Calculated properties

r2SCAN+rVV10 gives the reaction La-O + H2 → La-H + H-O of one molecule with one La-O bond in vitreous La₂Si₂O₇ (at one 2.53 Å bond picked as typical, with the attacked La bonded to 8 O, and the leaving O to 4 La at angles of 93°, 103° and 111° to the bond, at the transition state) (remark: a learned potential made the glass; other bonds change too) a q_Bader(attacked La) of 2.18 e, an AIM charge on the departing oxygen atom of -1.34 e, a net Bader charge on the reacting molecule's attacking H of -0.60 e and a partial charge (Bader) on the transferred H of 0.60 e.
r2SCAN+rVV10 predicts that the reaction La-O + CH3OH → La-OCH3 + H-O of one molecule with one La-O bond in vitreous LaAlO₃ (at one 2.37 Å bond picked for a low product, with the attacked La bonded to 6 O, and the leaving O to 4 La at angles of 96°, 115° and 138° to the bond, in the product) (remark: a learned potential made the glass; other bonds change too; the molecule splits at another bond first; the attacked bond doesn't fully break) has a q_Bader(attacked La) of 2.13 e, an AIM charge on the departing oxygen atom of -1.36 e, a net Bader charge on the reacting molecule's O of -1.35 e and a partial charge (Bader) on the transferred H of 0.59 e.